Simulation summary

When antiperovskite La3AlC (-1.5% equibiaxial strain in (001)) is calculated with PBEsol+SOC (remark: doubtful: the k-mesh, or the interpolation on it, may be too coarse), the DOS within ~0.2 eV of E_F is 0.768 states/eV per atom.
When ordered ZrGe0.75Sn0.25 (No. 156) is calculated with PBE, the DOS within ~0.2 eV of E_F is 0.616 states/eV per atom.